{"formula": "amorphous SiO₂ surface bearing 4.1 OH groups per nm²", "case": "reaction WF6 → WF5* + F* at a full inhibitor layer of (dimethylamino)trimethylsilane (bound by SiMe3(NMe2) + H* → SiC3H9* + C2H7N; 2.8 per nm²), less one molecule per cell,, 1.45 nm² surface unit cell", "xc": "rev-vdW-DF2//r2SCAN+rVV10", "remark": "not checked against measurements; one patch of a glass that a learned potential made; the slab has a lower form", "reaction energy with the products still adsorbed, referenced to the separated reactants [eV]": -0.41}
{"formula": "an O vacancy holding two H in amorphous InGaZnO4 of low density (4.75 g/cm³)", "xc": "r2SCAN meta-GGA", "remark": "a learned potential made the glass; not checked against measurements", "standard deviation over vacancy sites of the energy change per H on trapping H from H₂ gas, charge 0 for the empty and 0 for the filled vacancy, Fermi level at the conduction band minimum (CBM) [eV]": 0.21, "standard deviation over vacancy sites of the energy change per H on trapping H from H₂ gas, charge +2 for the empty and 0 for the filled vacancy, Fermi level at the conduction band minimum (CBM) [eV]": 0.35}
{"formula": "amorphous oxide of In and Zn in the atomic ratio 1:1", "case": "O atom (bonded to 1 In and 3 Zn; 3.48 Å from the defect) at interstitial H (charge -1; as a hydroxyl; nearest metals Zn at 2.5 Å, Zn at 2.6 Å, Zn at 2.7 Å, In at 2.8 Å and Zn at 3.0 Å)", "xc": "HSE06 on r2SCAN geometries", "remark": "such values missed their lab check; a learned potential made the glass; it may ionize in a larger cell; metals trap two of the electrons, and in HSE06 such forms are almost never as stable as charge +1; includes a lasting rearrangement of the glass", "¹⁷O quadrupole coupling constant (C_Q) [MHz]": -2.20}
{"formula": "amorphous In-Ga-Zn oxide (In:Ga:Zn = 3:1:1)", "case": "In atom (neighbours O at 2.11, 2.13, 2.16, 2.16, 2.17 and 2.33 Å; nearest metal Zn at 3.11 Å; 2.46 Å from the defect) at interstitial H (charge +1; as a hydroxyl; nearest metals In at 2.4 Å, In at 2.5 Å, In at 2.6 Å, Ga at 3.1 Å and In at 3.1 Å)", "xc": "LAK on r2SCAN geometries", "remark": "such values missed their lab check, which had only other elements; a learned potential made the glass", "¹¹⁵In C_Q [MHz]": -150, "quadrupole asymmetry parameter η": 0.70}
{"formula": "gaseous SnF2(NH2)", "case": "name: amidodifluorotin", "xc": "PBE0-D3(BJ)//ωB97X-D3(BJ)", "remark": "not checked against measurements; a structure keeps a stray imaginary mode", "adiabatic ionization potential [eV]": 8.83}
{"formula": "unimolecular gas-phase decomposition of InCl₂(OH₂) to InCl₂ + H₂O", "xc": "B2GP-PLYP-D3(BJ)//ωB97X-D3(BJ)", "remark": "not checked against measurements", "dissociation energy at 0 K [eV]": 0.59}
{"formula": "amorphous HfO₂ surface bearing 6.7 OH groups per nm²", "case": "reaction MoO2Cl2 → MoO2Cl* + Cl* at a full inhibitor layer of acetylacetone (enol) (bound by Hacac + OH* → C5H7O2* + H2O; 3.3 per nm²), in-plane cell area 1.19 nm², pressure of the gas 10 Pa", "xc": "transition-state theory on r2SCAN+rVV10", "remark": "not checked against measurements; a surface atom is drawn up, over an unknown barrier; from a constrained structure, not a true saddle; one patch of a glass that a learned potential made; the product can fall back, so it assumes a further step that takes 1 s; the top may be a constrained point on the way into the layer; with estimated vibrations", "log₁₀ of the net reaction rate per surface site (s⁻¹) at 250 °C, side reactions ignored": -9.6, "log₁₀ of the net reaction rate per surface site (s⁻¹) at 400 °C, side reactions ignored": -10.5, "log₁₀ of the net reaction rate per surface site (s⁻¹) at 550 °C, side reactions ignored": -11.1}
{"formula": "the reaction Al(acac)(CH3)2* → Al(acac)(CH3)* + CH3* on Al/Sc-terminated Al3Sc(111)", "case": "acac: acetylacetonate", "xc": "harmonic transition-state theory on r2SCAN+rVV10//rev-vdW-DF2", "remark": "the same calculation in rev-vdW-DF2 missed its lab check on barriers", "log10 of the forward rate coefficient in s⁻¹ at 200 °C": 3.2, "log10 of the forward rate coefficient in s⁻¹ at 300 °C": 5.1, "log10 of the forward rate coefficient in s⁻¹ at 400 °C": 6.4, "lg(k_rev/s⁻¹) at 300 °C, site-normalised, unit coverages": 4.3, "reactive sticking coefficient at 300 °C (log10)": -1.1}